Task: estimate the r²SCAN+rVV10 result for monoclinic HgBO2 [P21/c].
Answer: density 7.48 g/cm³, energy above competing phases 18 meV/atom and cohesive energy 4.92 eV/atom